Calculated properties

HfO2 [Pca21], Ba on Hf's site; r2SCAN with HSE06 band edges + a polaron self-interaction correction (remark: a charge may not be stable); zero-phonon line (ZPL) for electron capture at q = -1 4.44 eV; lattice relaxation energy for electron capture by the -1 charge state 1.28 eV; average phonon energy for electron capture in charge state -1 68 meV; lower limit of the Huang-Rhys parameter for electron capture at q = -1 18.9; classical nonradiative multiphonon (NMP) barrier for electron capture in charge state -1 1.94 eV; FWHM at room temperature of the luminescence from electron capture by a centre of charge -1 0.75 eV
beta-Si3N4 [P63/m], Ge on Si's site next to interstitial O, charge -1, spin 1/2, about C1 symmetry, nucleus: O with 1 Si at 1.76 Å, part of the defect and with the most spin; DD-PBE0 on HSE06 geometries (remark: this charge is never the stable one); a_iso(¹⁷O) -42.2 MHz; b(¹⁷O) in A∥ = a + 2b -120 MHz; ¹⁷O quadrupolar coupling constant CQ -12.1 MHz; Voronoi atomic spin population ρ 0.753 electrons
Na + Br system (two neutral atoms in free space), lowest potential curve found, separated-atom asymptote set to zero; scalar-relativistic CCSD(T) (remark: not checked against measurements); energy relative to the separated atoms at R = 1.8 Å 0.160 eV; energy relative to the separated atoms at R = 2 Å -2.243 eV
silanol-terminated SiO2(101) in the α-cristobalite structure, αOH = 4.9 OH/nm² (single silanols only), reaction La-O-H* + Hf(NMe2)4 → La-O-Hf(NMe2)3* + HNMe2 (next cycle's ligand exchange; following O-H* + LaCp3 → O-La(C5H5)2* + CpH and then O-La(C5H5)2* + H2O → O-La(C5H5)(OH)* + CpH and then O-La(C5H5)(OH)* + H2O → O-La(OH)2* + CpH; the grafted La is bonded to two O and two OH of the surface), 1.63 nm² supercell; rev-vdW-DF2//r2SCAN+rVV10 (remark: not checked against measurements); net reaction energy including product desorption, from separated reactants to separated products -1.60 eV; reaction energy ΔE, separated reactants → adsorbed products (before desorption) -2.73 eV; ΔE_des of the gaseous product 1.12 eV